When NaLiTaNbO₆ [R3] is calculated with DFT-LDA (remark: doubtful: it includes the strain energy of another functional's geometry), the E_form is -2.89 eV atom⁻¹.
When In2Al3As4Sb [R3m] is calculated with PET-MAD-S 1.6 (machine-learned potential), the E_form is -0.43 eV atom⁻¹.
When GaAl₂AsSb₂ [P3m1] is calculated with PET-OMat-S+D3(BJ) (machine-learned potential), the E_form is -0.15 eV atom⁻¹.
We ran DFT (PBEsol) on gallium scandium indium oxide (Ga₂ScInO₆) [P1] and found that its E_form is -2.17 eV atom⁻¹.